Ca5B4TeO14 (space group P4/mnc, tetragonal) | DFT-r2SCAN | magnetic moment per atom 0.0 μB per atom
xonotlite (Ca6Si6O17(OH)2) (space group P-1, triclinic) | DFT-r2SCAN | magnetic moment per atom 0.0 μB per atom